La3Ru2Ga4 (C2/m); DFT (r2SCAN); unscreened intraband plasma energy: 2.66 eV; minimum unscreened plasma energy over polarizations: 2.13 eV; lowest plasmon energy: 12.86 eV; αs (opaque sample): 44 %; light transmittance τv of a 10 nm layer: 25 %; width of the hyperbolic region: 0.00 eV
Ti4NiZn5 (P4/mmm); DFT (r2SCAN); unscreened intraband plasma energy: 4.23 eV; minimum unscreened plasma energy over polarizations: 3.06 eV; lowest plasmon energy: 15.00 eV; −ε1/ε2 at 633 nm: 0.05; αs (opaque sample): 43 %; light transmittance τv of a 10 nm layer: 29 %
La4PTe3 (I4/mmm); r²SCAN+rVV10; unscreened intraband plasma energy: 4.09 eV; minimum unscreened plasma energy over polarizations: 2.97 eV; lowest plasmon energy: 1.59 eV; width of the transparency window above the plasmon: 0.00 eV; αs (opaque sample): 57 %; light transmittance τv of a 10 nm layer: 68 %
Ti4Ni4Ge7 (I4/mmm); DFT (r2SCAN); unscreened intraband plasma energy: 2.07 eV; minimum unscreened plasma energy over polarizations: 1.73 eV; αs (opaque sample): 46 %; light transmittance τv of a 10 nm layer: 27 %; mean imaginary part of the interband dielectric function from 800 to 2500 nm: 39
MgNiGa6 (R-3m); DFT (r2SCAN); unscreened intraband plasma energy: 5.68 eV; lowest plasmon energy: 13.82 eV; −ε1/ε2 at 633 nm: 0.34; αs (opaque sample): 25 %; light transmittance τv of a 10 nm layer: 12 %; width of the hyperbolic region: 0.00 eV
ScTiCo4 (F-43m); DFT (r2SCAN); unscreened intraband plasma energy: 3.71 eV; lowest plasmon energy: 9.83 eV; −ε1/ε2 at 633 nm: 0.21; αs (opaque sample): 36 %; light transmittance τv of a 10 nm layer: 18 %; mean imaginary part of the interband dielectric function from 800 to 2500 nm: 54
Fe4Co (C2/m); DFT (r2SCAN); unscreened intraband plasma energy: 6.27 eV; minimum unscreened plasma energy over polarizations: 6.18 eV; lowest plasmon energy: 7.05 eV; −ε1/ε2 at 633 nm: 0.20; αs (opaque sample): 38 %; light transmittance τv of a 10 nm layer: 25 %
EuAuGe (Imm2); DFT (r2SCAN); unscreened intraband plasma energy: 2.66 eV; minimum unscreened plasma energy over polarizations: 2.46 eV; lowest plasmon energy: 13.27 eV; αs (opaque sample): 51 %; light transmittance τv of a 10 nm layer: 24 %; width of the hyperbolic region: 0.00 eV